{"formula": "Sr2MnGaO5", "sg": "Ima2, no. 46", "xc": "r2SCAN+U shifted to the HSE06 gap", "threshold energy for direct absorption of 1 per micrometer [eV]": 3.19, "calculated offset of the absorption onset above the band gap [eV]": 0.31, "threshold energy for direct absorption of 10 per micrometer [eV]": 3.84, "direct absorption coefficient at 589 nm [per μm]": 0.00, "maximum theoretical PV efficiency for a 0.5-micrometer-thick absorber (direct absorption only) [%]": 2.6}
{"formula": "RaPb3Br8", "sg": "Pm-3m, no. 221", "xc": "r2SCAN+rVV10", "number of 6s electrons per lead atom in filled states": 2.0, "mean energy of the filled lead 6s states measured from the valence band edge [eV]": -6.41, "number of 6p electrons per lead atom in filled states": 1.3, "number of 4p electrons per bromine atom in filled states": 5.5, "mean energy of the filled bromine 4p states measured from the valence band edge [eV]": -1.24}